DFT results

HSE06 hybrid DFT run on Sr24Hf6O35S in P1 finished: calculated band gap = 4.80 eV
r²SCAN+rVV10 run on KNa2BN2 in I4/mmm, (100) face finished: surface energy = 0.68 J/m²
r²SCAN+rVV10 run on BaYAgSe3 in Cmcm finished: elongation of the equilibrium shape = 1, flatness of the equilibrium shape = 1.122, share of the equilibrium shape on its main form of face = 46 %, mean surface energy of the equilibrium shape = 0.62 J/m², formation energy of a 5 nm particle = -1.679 eV per atom, sphericity of the equilibrium shape = 0.90
r²SCAN+U run on murdochite-type Ni6MnO8 (remark: the magnetic order is undecided) finished: largest atomic moment = 2.67 μB, magnetisation = 0.24 T, lead of parallel spins over the best other order = -93 meV per magnetic atom
r2SCAN meta-GGA run on LuZrN2 in R-3m finished: bulk modulus = 227 GPa
r²SCAN, harmonic run on A15 Nb3Si in Pm-3n finished: lowest optical phonon at Γ (negative if imaginary) by r2SCAN = 22 cm⁻¹, highest phonon at Γ without the LO shift by r2SCAN = 266 cm⁻¹, lowest phonon among the waves that double the cell (negative if imaginary) by r2SCAN = 82 cm⁻¹, most imaginary phonon (negative, or 0 if there is none) by r2SCAN = 0 cm⁻¹, top of the phonon spectrum by r2SCAN = 285 cm⁻¹, mean phonon frequency by r2SCAN = 173 cm⁻¹
r2SCAN meta-GGA run on Zr4N5 in C2/m finished: calculated band gap = 0.00 eV
r²SCAN+rVV10 run on Ag3Sn2Te4 in C2/c, (021) face finished: work function = 4.86 eV
r2SCAN meta-GGA run on V5AlC2 in Immm, (013) surface finished: surface energy = 2.61 J/m²
RPBE run on NaCl-type indium monotelluride, (111) face finished: work function = 3.87 eV
the study of a defect (r²SCAN, along one configuration coordinate) run on magnesium orthovanadate in Cmce, Ge-for-vanadium substitution (Ge(V)) finished: width of the defect's emission band at half its height, at 300 K = 0.52 eV, defect's Huang-Rhys factor = 10.0
r2SCAN meta-GGA run on orthorhombic bismuth trifluoride finished: elongation of the equilibrium shape = 1.02, flatness of the equilibrium shape = 1.12, share of the equilibrium shape on its main form of face = 33 %, mean surface energy of the equilibrium shape = 0.46 J/m², formation energy of a 5 nm particle = -2.562 eV per atom, sphericity of the equilibrium shape = 0.95
r²SCAN+rVV10, against HSE06's band edges run on ordered GeSe0.5S0.5 in Pmc21, N-for-S substitution (NS) finished: defect's acceptor level, above the valence-band top = 0.25 eV, defect's deepest level, from the nearer band edge = 0.25 eV
learned potential, on a structure that it relaxed and DFT didn't run on Ti3Cu4 in I4/mmm, (001) face, slab: large finished: adsorption energy of F by a learned potential, on a structure that it relaxed and DFT didn't = -1.109 eV
r2SCAN meta-GGA run on spinel AgIn5S8 finished: volume = 23.0 Å³ per atom
r2SCAN meta-GGA run on CrB-type HfAl in Cmcm, (112) surface finished: work function = 4.01 eV
r²SCAN+rVV10 run on MgTa2N4 in Cmcm finished: net magnetic moment = 0.00 μB per atom
r2SCAN meta-GGA run on MnFe3Al2 in Cmmm, neutral Mn vacancy (VMn) finished: change of the net moment by a vacancy = -2.61 μB
r²SCAN+rVV10 run on wurtzite-derived zinc silicon nitride, (100) face finished: semilocal electron affinity = 2.59 eV, semilocal ionisation energy = 6.47 eV
r2SCAN meta-GGA run on CaPd5Ge2 in Immm, (110) face finished: surface energy = 1.19 J/m²
DFT-LDA run on SrLaNi8B2 in P6/mmm finished: net magnetic moment = 0.00 μB per atom
r²SCAN+D4 run on CdGe15Si16S48 in P1 finished: density = 2.84 g/cm³, energy above competing phases = 30 meV/atom
r2SCAN meta-GGA run on Ga2Te3 in Imm2, (100) surface finished: surface energy = 0.29 J/m²
r2SCAN meta-GGA run on Ti2CuSb3 in P-4m2 finished: shear modulus = 54 GPa, Young's modulus = 138 GPa
r2SCAN meta-GGA run on Cu2MnGeSe4 in Pmn21 finished: largest atomic moment = 4.26 μB, magnetisation = 0.00 T, lead of parallel spins over the best other order = -9 meV per magnetic atom
r²SCAN+rVV10 run on Ag8Hg16In7RuSe32 in P1 (remark: the magnetic order is undecided) finished: largest atomic moment = 0.47 μB, magnetisation = 0.00 T, size of the spin polarisation at Fermi level = 0.00 %, lead of parallel spins over the best other order = -3 meV per magnetic atom
GLLB-SC run on InAlN2 in Pna21 finished: calculated excess of the least direct gap over the band gap in GLLB-SC = 0.00 eV
r²SCAN+rVV10 run on ThB12 in Fm-3m, (111) surface finished: surface energy = 2.79 J/m²
r²SCAN+rVV10 run on Ag2HgSnTe3S in Cm finished: bulk modulus = 40 GPa
r²SCAN+rVV10 run on MgHg4O5 in P3m1 finished: density = 9.52 g/cm³, energy above competing phases = 207 meV/atom, cohesive energy = 2.66 eV/atom, states at Fermi level = 0.11 per eV per atom
HSE06+D3 run on HgSnS3 in P21/m finished: volume = 22.7 Å³ per atom
r²SCANh run on Cu16In8Al7SbSe16S16 in P1, no spin finished: volume = 21.6 Å³ per atom